First-principles data

We ran PET-OMat-S+D3(BJ) (machine-learned potential) on triclinic Ga4AlN3As2 (#1) and found that its volume is 15.1 Å³/atom.

When orthorhombic MgCdZn3Te5 (magnesium cadmium zinc telluride) (#44) is calculated with PBEsol, the electron effective mass m* is 0.09 m_0.

When the (110) tetragonal NbTi2CN2 surface (#107) (film thickness 10.7 Å) is calculated with WC (remark: doubtful: it includes the strain energy of another functional's geometry), the γ_surf is 1.71 J m-2.

When a neutral molybdenum vacancy in hexagonal MoNbCN (#187) (32-atom cell, μi = μi(pure element)) is calculated with PBEsol, the E_form is 4.53 eV.

When a neutral niobium vacancy (site 1 of 2) in trigonal Nb4Ta2C3N3 (#164) (48-atom cell, μi = μi(pure element)) is calculated with PBEsol (remark: doubtful), the E_form is 2.97 eV.

When orthorhombic AtBr2Cl (#36) is calculated with r2SCAN+D3(BJ) (remark: doubtful: it relaxed to a cell whose proportions differ from the given one's by over 8%), the directionally averaged hole effective mass (harmonic mean) is 1.438 m_0, the arithmetic mean of the Voigt and Reuss shear moduli is 5.18 GPa, the Hill Young's modulus EH is 13.74 GPa, the highest phonon frequency at q = 0 for the cell used in the calculation is 286.4 cm^-1 and the polycrystalline Poisson's ratio ν (Hill average) is 0.327.

When a neutral zirconium vacancy in tetragonal intermetallic Zr4AuGa (#124) (24-atom cell, μi = μi(pure element)) is calculated with PBEsol, the E_form is 2.93 eV.

When tetragonal LaTaGe (lanthanum tantalum germanide) (#129) is calculated with r2SCAN+SOC, the N(E) within ~0.4 eV of EF is 0.695 states/eV per atom.

We ran BEEF-vdW on Au4Ag2Cd3 (C2/m) and found that its heat of formation is -0.10 eV atom⁻¹.

When Pb5SSe3Te (I4mm) is calculated with HSE06, the calculated minimum direct band gap is 0.860 eV.

When a neutral Co-on-Ru antisite (site 3 of 4) in Ru6CoCuAl8 (P4/mmm) (32-atom cell) is calculated with r²SCAN, the N(E) within ~0.4 eV of EF is 0.496 states/eV per atom.

We ran HSEsol on a neutral Mo vacancy (site 3 of 3) in TiMo7 (R-3m) (32-atom cell) and found that its N(E) within ~0.4 eV of EF is 0.527 states/eV per atom.

When Ta5Se2 (I4/mmm) is calculated with rev-vdW-DF2, the heat of formation is -0.39 eV atom⁻¹.

We ran r²SCAN on CdIn2GeN4 (I-42m) and found that its volume is 14.4 Å³/atom.

We ran HSEsol on the (0001) surface of Zn4Al3 (P63/m) (4.6 Å film) (remark: doubtful) and found that its N(E) within ~0.2 eV of EF is 0.379 states/eV per atom.

When trigonal Y2CF2 (#164) is calculated with HSE03+SOC, the calculated minimum direct band gap is 1.948 eV.

We ran HSE06 on MgZn2N2 (P-3m1) and found that its length of lattice vector a is 3.321 angstrom, its c-axis length is 5.718 angstrom, its crystallographic density Dx is 5.567 g/cm³, its average nearest-neighbor distance ⟨dNN⟩ is 2.084 angstrom and its minimum nearest-neighbour distance is 2.020 angstrom.

We ran r²SCAN on a neutral tin vacancy in tetragonal Pt5SnP (platinum tin phosphide) (#123) (calculated in a cell of 28 atoms) and found that its avg. 1NN radial relaxation around the defect (+ outward, − inward) is -0.049 angstrom and its largest host-atom relaxation distance is 0.065 angstrom.

When bismuth at the gold position in cubic intermetallic Au3Cu (#221) (substituted fraction x = 1/24) is calculated with HSE06 (remark: doubtful), the N(E) within ~0.4 eV of EF is 0.263 states/eV per atom.

When a sheet of Ga4Se3S (Cm) (2 layers) is calculated with r²SCAN (remark: doubtful), the E_vac − E_CBM is 3.79 eV.

When iron at the zinc position in chalcopyrite SnZnAs2 (substituted fraction x = 1/8) is calculated with r²SCAN, the energy of substitution is 1.17 eV.

We ran PET-OMat-S (machine-learned potential) on a neutral niobium vacancy in cubic intermetallic Nb3Mo5 (#229) (Nb-rich case, periodic cell with 32 atoms) and found that its E_form is 4.27 eV.

When NiCu7 (P2/m) is calculated with v2-sregTM, the N(E) within ~0.4 eV of EF is 0.438 states/eV per atom.

We ran r²SCAN on mercury at the silver position in a sheet of AgAuCl4 (silver gold chloride) (substituted fraction x = 1/6) and found that its work function is 5.96 eV.

We ran PBEsol on monoclinic Cd4BeSe2S3 (#5) and found that its volume is 23.4 Å³/atom.

When the (100) tetragonal La2SbTe3 surface (#129) (film thickness 11.1 Å) is calculated with LDA, the work function is 4.86 eV.

When monoclinic ZrS2I2 (#12) is calculated with r2SCAN+D3(BJ)-ATM, the heat of formation is -1.30 eV atom⁻¹.

When gallium at the silicon position (site 3 of 6) in triclinic PtSi3P2 (#1) (substituted fraction x = 1/24) is calculated with LMBJ, the calculated max. energy gap near EF is 0.744 eV and the calculated electronic gap between occupied and empty levels is 0.000 eV.

When a neutral Nb-on-Ru antisite (site 1 of 2) in Nb5Ru3 (P4/mmm) (32-atom cell) is calculated with HSE06, the N(E) within ~0.4 eV of EF is 0.726 states/eV per atom.

When K substituting for Sr (13-fold site) in BaSr3Zn2 (P4mm) (1 in 12) is calculated with r2SCAN+SOC, the energy of substitution is 0.76 eV.

We ran r2SCAN+D3(BJ)-ATM on the (110) surface of tetragonal HfMoO4 (hafnium molybdenum oxide) (#141) (film thickness 5.3 Å) and found that its ionization potential is 4.33 eV.

We ran r²SCAN on antimony at the tellurium position in monoclinic Cd5S2Se2Te (#8) (substituted fraction x = 1/4) and found that its energy of substitution is 1.75 eV.